First-principles data

AgCuScAlS₄ [No. 82] by r²SCAN => effective mass of electrons 1.62 m_0
Mg₂Cd₂HgTe₅ [No. 160] by AM05 => effective mass of electrons 0.07 m_0
Ca₃HgF₈ [No. 221] by GGA-PBEsol => effective mass of electrons 0.64 m_0
LaCuSnS₃ [No. 11] by HSE (remark: doubtful: this method may have relaxed the cell to another structure than the given one) => effective mass of electrons 0.83 m_0
InGa2BPN3 [Cm] by HSE => effective mass of electrons 0.21 m_0
Li2BaAsP [I4mm] by LAK => effective mass of electrons 0.42 m_0
BiSbO₄ (bismuth antimonate) [No. 88] by LDA => effective mass of electrons 0.71 m_0
InSiCN [No. 156] by LDA => effective mass of electrons 0.24 m_0
La₄SeS₃Cl₄ [No. 6] by HISS+SOC => effective mass of electrons 0.61 m_0
Rb₂SnCl₄Br₂ [No. 139] by GAM => effective mass of electrons 0.46 m_0
In3AlSb3As [Pmm2] by r²SCAN (remark: doubtful: the gap is so narrow that the bands may be inverted) => effective mass of electrons 0.03 m_0
Zn₂CdTe₃ [No. 36] by vdW-DF3-opt1 => effective mass of electrons 0.07 m_0